DFT results

[transition-state theory on rev-vdW-DF2//r2SCAN+rVV10] a-Al2O3 slab with 7.2 surface OH per nm², reaction O-H* + Ru(EtCp)2 → O-Ru(EtCp)* + EtCpH (Ru(EtCp)2 = bis(ethylcyclopentadienyl)ruthenium) at a full inhibitor layer of acetic acid (bound by AcOH + OH* → C2H3O2* + H2O; 5.4 per nm²), less one molecule per cell,, 1.11 nm² cell, gas at 10 Pa (remark: not checked against measurements; from a constrained structure, not a true saddle; one patch of a glass that a learned potential made; the reference layer relaxed to a lower form; the slab has a lower form; with estimated vibrations): log10 of the net turnover frequency in s⁻¹ at 150 °C, neglecting competing reactions = -25.6, log10 of the net turnover frequency in s⁻¹ at 250 °C, neglecting competing reactions = -21.2, log10 of the net turnover frequency in s⁻¹ at 350 °C, neglecting competing reactions = -18.2
[HSE06] Sn on Ga's site with added H near the interface of amorphous HfO2 on amorphous InGa3Zn2O8, 1.4 Å into the amorphous InGa3Zn2O8 from interface 1 (remark: one site in one model; shallow levels aren't counted; the passivant doesn't stay bonded at the defect; includes a wider rearrangement of the stack): lowest-formation-energy charge state across the whole amorphous InGa3Zn2O8 band gap = 2 e
[LDA] a bilayer of α-In2Se3 (fourfold side up) on α-In2Se3 (fourfold side down) in AbBcA BaCcB stacking, at -4% biaxial strain, sites lettered from the bottom, anions in capitals (remark: not checked against measurements; a layer's own planes slip at some shifts, so it may keep its form only by symmetry): distance from the top atomic plane of the lower layer to the bottom atomic plane of the upper layer = 2.884 Å, out-of-plane potential difference (top minus bottom, in vacuum) = 27.0 mV, interlayer shear mode of rigid layers = 12.3 cm-1, layer-breathing phonon frequency with the layers treated as rigid = 22.3 cm-1, atom-averaged electrostatic potential of the upper layer minus that of the lower layer = 28.5 mV
[LDA] wurtzite-type AlN with zinc substituted on 16.7% and zirconium on 16.7% of the cation sites, stress-free, one quasi-random Al32Zn8Zr8N48 cell, uniform polarization reversal through the layered hexagonal structure (remark: not checked against measurements): polarization reversal barrier = 134.3 meV per formula unit, total energy change on polarization reversal with the dopant configuration frozen = -8.4 meV per formula unit, ½ΔP on switching, c-axis component = 119.3 μC cm⁻²